First-principles data

[r2SCAN] cubic WS₃ (#221): DOS(EF) = 0.610 states/eV per atom
[PBEsol] orthorhombic WTiO₄ (#65), (010) in-plane biaxial strain of +2%: DOS(EF) = 0.690 states/eV per atom
[PBE] CrReO6 (P4/mmm): DOS(EF) = 0.316 states/eV per atom
[rev-vdW-DF2] marcasite FeTe₂ (#58): DOS(EF) = 0.051 states/eV per atom
[PBEsol] rock-salt ScN (Fm-3m): DOS(EF) = 0.027 states/eV per atom
[PBE+SOC] cubic Ta₃NbC₄ (#221), (001) in-plane biaxial strain of +1.6%: DOS(EF) = 0.355 states/eV per atom
[PBEsol] CrMoCN (P3m1), +1% biaxial strain in the (0001) plane: DOS(EF) = 0.736 states/eV per atom, mean Fermi velocity ⟨vF⟩ = 2.198 10⁵ m/s, spin polarisation near the Fermi level = 47.65 %, maximum site-projected spin moment = 0.758 Bohr magnetons, E(ε) − E(0) = 1.307 meV atom⁻¹, average in-plane stress (σxx + σyy)/2 (tensile > 0) = 1.804 GPa
[PBEsol] InBi (F-43m): DOS(EF) = 0.090 states/eV per atom
[PBE] tetragonal GeInGaSe₄ (#119), lattice fixed to that of GeBiGaSe₄: DOS(EF) = 0.410 states/eV per atom
[WC] hexagonal Mn₃Pt (#194): DOS(EF) = 0.469 states/eV per atom
[PBE] tetragonal Ti₂HfCN₂ (#139): DOS(EF) = 0.390 states/eV per atom
[PBE] rhombohedral CSi₉ (#160): DOS(EF) = 0.040 states/eV per atom
[PBEsol] Cu (Fm-3m), +3% uniaxial strain along [111], other dimensions held: DOS(EF) = 0.305 states/eV per atom, mean Fermi velocity ⟨vF⟩ = 10.79 10⁵ m/s, σ_uniaxial (tensile > 0) = 7.715 GPa
[LAK] cubic KSbO₃ (#221), at p = 2 GPa: DOS(EF) = 0.015 states/eV per atom
[RPBE] Ni4GeSi3 (Pm), at 16 GPa: DOS(EF) = 0.247 states/eV per atom
[PBEsol] Sn3C5 (P-43m): DOS(EF) = 0.139 states/eV per atom
[r²SCAN+rVV10] VMoSe3S (P3m1), at 3 GPa: DOS(EF) = 0.115 states/eV per atom, spin polarisation near the Fermi level = -64.46 %, maximum site-projected spin moment = 1.010 Bohr magnetons
[PBE] NbMn (Cmmm): DOS(EF) = 1.172 states/eV per atom, mean Fermi velocity ⟨vF⟩ = 3.787 10⁵ m/s, spin polarisation near the Fermi level = 42.24 %, polycrystalline shear modulus in the Voigt-Reuss-Hill approximation = 65.66 GPa, VRH-averaged elastic modulus E = 175.7 GPa, maximum site-projected spin moment = 0.968 Bohr magnetons
[r²SCAN+rVV10] monoclinic CoPd₃Si₄ (#6), (001) in-plane biaxial strain of +2.4%: DOS(EF) = 0.249 states/eV per atom
[GFN1-xTB (tight binding)] NbMoSe3S (P3m1): DOS(EF) = 0.930 states/eV per atom
[rev-vdW-DF2] hexagonal Mn₃Co₃AsSbP (#174): DOS(EF) = 0.579 states/eV per atom, spin polarisation near the Fermi level = -61.59 %, maximum site-projected spin moment = 2.921 Bohr magnetons
[PBE] monoclinic PdPtGeSi (#6): DOS(EF) = 0.256 states/eV per atom